- Mo4Se7Te (space group Pm): GFN1-xTB (tight binding) (remark: doubtful: it relaxed to a cell whose proportions differ from the given one's by over 8%) conduction-band effective mass 1.01 m_0
- trigonal MgCd$_{2}$Zn$_{3}$Se$_{6}$ (space group P31m, trigonal): DFT-LDA conduction-band effective mass 0.09 m_0
- cubic BST50 (space group Fm$\bar{3}$m, cubic): GGA-PBE conduction-band effective mass 0.56 m_0
- YTaO4 (space group P21), +2.4% biaxial strain in the (001) plane, other dimensions held: GGA-PBE conduction-band effective mass 1.55 m_0
- rhombohedral ScLaBiAlO$_{6}$ (space group R3, rhombohedral): GGA-PBE conduction-band effective mass 0.47 m_0
- trigonal Sn$_{2}$GeSe$_{6}$ (space group P$\bar{3}$1m, trigonal): DFT-LDA (remark: doubtful: the gap is so narrow that the bands may be inverted) conduction-band effective mass 0.29 m_0
- orthorhombic In$_{2}$AlPAs$_{2}$ (space group Imm2, orthorhombic), shear strain of +4.5% between the [010] and [001] directions: r2SCAN meta-GGA conduction-band effective mass 0.08 m_0
- orthorhombic AgAuSe (space group Cmme, orthorhombic): rev-vdW-DF2 conduction-band effective mass 0.52 m_0
- tetragonal Li$_{4}$AsH (space group I4$_{1}$/a, tetragonal): GGA-PBEsol conduction-band effective mass 0.30 m_0
- triclinic silica (space group P1, triclinic), -0.5% biaxial strain parallel to (001): GGA-PBEsol conduction-band effective mass 0.58 m_0; vs measured: SiO2 (amorphous): electron mass = 0.5 m_e (film, tunnelling effective mass, thermally grown thin oxide, Fowler-Nordheim tunnelling)
- trigonal MgCd$_{2}$Zn$_{3}$O$_{6}$ (space group P3m1, trigonal), +2% biaxial (0001) strain at constant perpendicular cell length: GGA-PBE conduction-band effective mass 0.13 m_0
- cubic lead hafnate (space group Pm$\bar{3}$m, cubic): RPBE conduction-band effective mass 0.27 m_0